First-principles data

We ran r2SCAN+D3(BJ)-ATM on Ca$_3$CdO$_4$ (No. 47) (-1.5% (001) biaxial strain, out-of-plane dimension fixed) and found that its minimum optical phonon frequency ω$_{min}$ at the Γ point (imaginary modes negative) is 117.3 1/cm, its relative permittivity ε$_r$ (electronic contribution, averaged over directions) is 3.918 and its mean long-wavelength refractive index is 1.979. When Ga4AlBN6 (R3) is calculated with DFT-r2SCAN, the minimum optical phonon frequency ω$_{min}$ at the Γ point (imaginary modes negative) is 165.7 1/cm. We ran DFT-PBEsol on Ni2SnSb (R-3m) (on the lattice of Au2SnSb) and found that its minimum optical phonon frequency ω$_{min}$ at the Γ point (imaginary modes negative) is -75.57 1/cm. When ZnGe$_4$O$_9$ (No. 5) is calculated with rigid-ion Morse (force field) (remark: doubtful: it relaxed to a cell whose proportions differ from the given one's by over 8%), the minimum optical phonon frequency ω$_{min}$ at the Γ point (imaginary modes negative) is -76.06 1/cm.